Simulation summary

Formula  Symmetry  Case  Theory  Result
ordered Si0.5Ge0.5  Pm  -  GFN1-xTB (tight binding)  volume 23.1 Å³/atom
InVSe4  P2_1/c  spin-restricted  DFT (PBE)  density of states within about 0.4 eV of the Fermi level 0.685 states/eV per atom
Ga2SeS  P-6m2  -  rev-vdW-DF2  volume 23.4 Å³/atom
LaScAl2O6  Imm2  -  DFT-LDA  hole mass (harmonic mean over directions) 1.078 m_e